At the TM level, SrAs2Se2S2 (P1) shows an energy relative to the composition-weighted average of SrAs2S4 and SrAs2Se4 in their P1 forms of -2.056 meV atom⁻¹.